First-principles data

Formula & Symmetry & Case & Method & Result & lab value \\
\hline
MgZnSnO4 & Imma & holes & HSE06 with spin–orbit coupling & S at carrier concentration 1e+18 cm⁻³ and T = 600 K 828 μV/K; S at carrier concentration 1e+19 cm⁻³ and T = 600 K 629 μV/K; S at carrier concentration 1e+20 cm⁻³ and T = 600 K 432 μV/K; S at carrier concentration 1e+21 cm⁻³ and T = 600 K 241 μV/K & - \\
IrPtZnAl & P4mm & 193Ir Mössbauer spectrum & DFT (r2SCAN) & QS(Ir) -0.19 mm/s; V_zz(Ir) -1.26 ×10²¹ V/m²; Ir-site field-gradient asymmetry parameter 0.00 & - \\
tetragonal Ti2CrIn & P4/mmm & - & r²SCAN with spin–orbit coupling & Ti orbital magnetic moment (spin quantization axis along c) -0.010 μ_B; Cr orbital magnetic moment (spin quantization axis along c) -0.004 μ_B; m_L(Cr) with spins along the a direction -0.005 μ_B & - \\
karrooite (MgTi2O5) & Cmcm & on the r2SCAN structure & G0W0@r²SCAN & calculated min. direct gap 4.77 eV & band gap = 3.6 eV (298 K) \\